DFT results

Ti6Nb2VZn3 [Cmmm], -1.2% biaxial strain in the (001) plane
functional: HISS
DOS near E_F (about ±0.4 eV): 0.790 states/eV per atom
energy difference ΔE with respect to the unstrained lattice: 2.073 meV atom⁻¹
⟨σ_∥⟩ (tension positive): -1.637 GPa

rocksalt InTe
functional: DFT (PBEsol)
DOS near E_F (about ±0.4 eV): 0.406 states/eV per atom

NbS₂ [C2/m, no. 12]
functional: EV93
DOS near E_F (about ±0.4 eV): 0.521 states/eV per atom

ordered MnAl₁.₅In₀.₅ [Fmmm, no. 69]
functional: DFT (PBEsol)
DOS near E_F (about ±0.4 eV): 0.597 states/eV per atom
spin polarisation near the Fermi level: -13.51 %
Hill shear modulus: 71.57 GPa
isotropic Young's modulus in the Voigt–Reuss–Hill (VRH) scheme: 174.7 GPa
frequency of the highest optical mode at Γ in the computed cell: 386.8 cm-1
maximum atom-resolved spin moment: 1.460 μ_B

Hf₂TaZr₃N₆ [R32, no. 155]
functional: HSE12+SOC
DOS near E_F (about ±0.4 eV): 0.221 states/eV per atom

BaPbIn2N2 [Imma]
functional: WC
DOS near E_F (about ±0.4 eV): 0.330 states/eV per atom

ordered Ba₁.₅Sr₀.₅Au₂Sn [C2, no. 5]
functional: r2SCAN meta-GGA
DOS near E_F (about ±0.4 eV): 0.343 states/eV per atom
frequency of the highest optical mode at Γ in the computed cell: 117.0 cm-1
mixing energy relative to Ba₂Au₂Sn and Sr₂Au₂Sn in the Immm structure: 6.468 meV atom⁻¹

CuSn₄ [Ccce, no. 68]
functional: r2SCAN meta-GGA
DOS near E_F (about ±0.4 eV): 0.407 states/eV per atom
frequency of the highest optical mode at Γ in the computed cell: 150.1 cm-1

ZnGeSe3 [R-3]
functional: PBEsol+D3
DOS near E_F (about ±0.4 eV): 0.238 states/eV per atom

Ti₃VMo₂Ru₂N₄ [C2, no. 5]
functional: r2SCAN meta-GGA
DOS near E_F (about ±0.4 eV): 0.605 states/eV per atom
frequency of the highest optical mode at Γ in the computed cell: 660.5 cm-1
mixing energy relative to Ti₂MoRuN₂ and V₂MoRuN₂ in the Imm2 structure: 8.068 meV atom⁻¹

TaZr₂C₃ [P4/nmm, no. 129]
functional: MS-PBEl
DOS near E_F (about ±0.4 eV): 0.226 states/eV per atom

AlB2-type HfB₂
functional: vdW-DF2
DOS near E_F (about ±0.4 eV): 0.106 states/eV per atom

SrCo₂CuO₄ [P4/mmm, no. 123]
functional: optB88-vdW+U
DOS near E_F (about ±0.4 eV): 0.089 states/eV per atom
spin polarisation near the Fermi level: -33.75 %
maximum atom-resolved spin moment: 2.728 μ_B

Ta₃TiV₂C₆ [P3m1, no. 156]
functional: vdW-DF-C09
DOS near E_F (about ±0.4 eV): 0.401 states/eV per atom

MgHf₂N [C2/m, no. 12]
functional: HISS
DOS near E_F (about ±0.4 eV): 0.343 states/eV per atom

PdIn [R3̄m, no. 166]
functional: LAK
DOS near E_F (about ±0.4 eV): 0.341 states/eV per atom